Within DFT-PBEsol, RbHS (rubidium hydrosulfide) [Cmcm] (P = 4.5 GPa) is found to have a mean atomic volume of 19.5 Å^3/atom. KNa2ZnH5 [Immm] (-1.5% equibiaxial strain in (001)) was studied in DFT-PBEsol, where its mean atomic volume equals 12.4 Å^3/atom. Within MACE-MPA-0+D3(BJ) (machine-learned potential), stannite CuMn2InSe4 is found to have a mean atomic volume of 24.4 Å^3/atom. Within r2SCAN+rVV10, ordered W0.5Mo0.5Te2 [R3m] is found to have a mean atomic volume of 25.9 Å^3/atom. ThCr2Si2-type SrRh2As2 was studied in DFT-HSE06, where its mean atomic volume equals 19.7 Å^3/atom. TiV3O6 [R3] was studied in DFT-PBEsol (remark: doubtful), where its mean atomic volume equals 9.6 Å^3/atom. Zr8FeNi3 [P422] was studied in EAM (force field), where its mean atomic volume equals 17.9 Å^3/atom. Within DFT-PBEsol, CdGaSbS [R3m] (-0.8% equibiaxial strain in (11-20)) is found to have a mean atomic volume of 26.3 Å^3/atom.